Calculated properties

Task: estimate the PBEsol result for the (001) facet of Ag$_{4}$SnSe$_{5}$ [I4/m] (film thickness 10.9 Å).
Answer: density of states within about 0.2 eV of the Fermi level 0.477 states/eV per atom